orthorhombic LiCuThS₃ (space group Cmcm, no. 63) by r²SCAN shifted to the HSE06 gap → refractive index for 589 nm light polarised parallel to the a-axis 2.71, b-axis refractive index at 589 nm 2.50, n_c(589 nm) 2.71